{"compound": "freestanding (100)-oriented ZrO2 thin film 6 cation layers thick, cut from the ferroelectric orthorhombic Pca2_1 phase", "system": "polarization axis c, +1.5% applied biaxial strain, adsorbate-free", "method": "r2SCAN+rVV10", "remark": "not checked against measurements", "xx component of the bulk stress tensor at equal strain (x along the 5.14 Å in-plane cell vector, positive for tension) [GPa]": 6.29, "in-plane σ_bulk perpendicular to the 5.14 Å cell edge at the same strain (σ > 0 in tension) [GPa]": 6.48, "bulk shear stress magnitude τ at the same strain (in-plane, along the 5.14 Å cell edge) [GPa]": 0.01}
{"compound": "a free-standing (112) film of 8 cation layers cut from tetragonal (P42/nmc) Hf0.5Zr0.5O2", "system": "indexed on a 3.6 × 3.6 × 5.2 Å cell, Hf and Zr in alternate planes, at +1.5% biaxial strain, bare", "method": "r2SCAN+rVV10", "remark": "not checked against measurements", "xx component of the bulk stress tensor at equal strain (x along the 5.14 Å in-plane cell vector, positive for tension) [GPa]": 6.69, "in-plane σ_bulk perpendicular to the 5.14 Å cell edge at the same strain (σ > 0 in tension) [GPa]": 1.27, "bulk shear stress magnitude τ at the same strain (in-plane, along the 5.14 Å cell edge) [GPa]": 0.05}
{"compound": "unsupported (001) nanosheet comprising 6 cationic layers of antipolar Pbca-HfO2", "system": "clean surfaces, biaxial strain ε = -1.5%, indices of the 10.0 × 5.2 × 5.0 Å bulk cell", "method": "r2SCAN+rVV10", "remark": "not checked against measurements", "xx component of the bulk stress tensor at equal strain (x along the 5.14 Å in-plane cell vector, positive for tension) [GPa]": -8.86, "in-plane σ_bulk perpendicular to the 5.14 Å cell edge at the same strain (σ > 0 in tension) [GPa]": -7.39, "bulk shear stress magnitude τ at the same strain (in-plane, along the 5.14 Å cell edge) [GPa]": 0.01, "σ_surf along the 5.14 Å cell vector (tension-positive convention) [N/m]": -0.71, "τ_⊥ (surface stress normal to the 5.14 Å cell edge, tension positive) [N/m]": 2.41, "magnitude of the surface stress f_xy (x along the 5.14 Å cell edge) [N/m]": 0.01}